compound	case	method	remark	work function [eV]
ScGe<sub>2</sub>SbSe<sub>5</sub>	Bi on the Se site (next to 6 Ge) in a sheet, Bi doping level: 20%	PBEsol	doubtful	4.82